Simulation summary

At the BEEF-vdW on rev-vdW-DF2 geometries level, an ordered monolayer of the carboxylic acid C7HF5O2 (R-COOH → RCOO* + ½ H2, R = pentafluorophenyl) on bare Cu(111) (3.64 molecules per nm², 2 per cell) (remark: not checked against measurements) shows a monolayer formation energy per molecule from the uncoated substrate and the vapor (negative values favorable) of -0.81 eV and a work function of the bare surface of 4.97 eV.